With DFT (r2SCAN), we obtain for the (110) facet of orthorhombic ScAlN2 (space group Pmc2_1) (ScAlN2 termination above ScAlN2) an outer atoms move out from slab middle (Al) of -0.40 Å and an outer atoms move out from slab middle (Sc) of 0.03 Å.

With DFT (r2SCAN), we obtain for the (111) facet of cubic Cr3Rh (space group Pm-3n) (half a layer of Rh termination above 3 Cr) a surface energy of 2.16 J/m².

With hybrid DFT (HSE06), we obtain for S migration by the interstitial mechanism in SiC (space group P63mc) (4H, charge 0) a migration barrier (within the (0 0 1) plane) of 1.41 eV.

Calculations on a native Se interstitial in monoclinic Tl3BSe3 (space group P2_1/m) with r2SCAN+rVV10 with HSE06 band edges yield a transition level above valence band (0/-2) of 0.90 eV and a transition level below conduction band (0/-2) of 0.34 eV.

Calculations on Se replacing Sb in half-Heusler ScPtSb (growth conditions most conducive to defect formation) with r2SCAN with HSE06 band edges (remark: further charges may be stable) yield a formation energy with Fermi level in mid gap of 2.00 eV.

Calculations on the (001) facet of orthorhombic Tb2Rh3Sn5 (space group Cmc2_1) (Sn termination above Rh (out of RhSn) and Rh) with DFT (r2SCAN) yield a work function of 4.42 eV.

Calculations on a Ca vacancy in tetragonal Ca2ThSi8O20 (space group I422) (growth conditions most conducive to defect formation) with r2SCAN with HSE06 band edges (remark: further charges may be stable) yield a formation energy with Fermi level in mid gap of 1.65 eV.

With DFT (r2SCAN), we obtain for the (100) facet of orthorhombic Sc2Zn5In (space group Amm2) (ScZn3 termination above ScZn2In) a work function of 3.82 eV.

With hybrid DFT (HSE06), we obtain for the (111) facet of copper molybdate-III (2 O termination above O, from the bulk band edges) an ionization potential of 8.01 eV.

With hybrid DFT (HSE06), we obtain for Si replacing B in hexagonal Sr3SbBO3 (space group P6_3/mmc) a transition level above valence band (+1/0) of 1.07 eV, a transition level below conduction band (+1/0) of 1.86 eV, a transition level above valence band (0/-1) of 1.68 eV and a transition level below conduction band (0/-1) of 1.25 eV.

With PBE0, we obtain for F replacing O in B1 magnesium oxide (remark: at or just beyond a band edge in HSE06) a transition level above valence band (+1/-1) of 7.25 eV and a transition level below conduction band (+1/-1) of 0.03 eV.

With DFT (r2SCAN), we obtain for the (110) surface of Th2Ga (space group I4/mcm) (ending in Th over 2 Ga) a work function of 2.94 eV.